## CsNaBe₂F₆ (space group C2/c, No. 15)
HSE06 results
calculated smallest direct band-gap energy E_g,dir: 9.08 eV
calculated band gap with SOC: 9.07 eV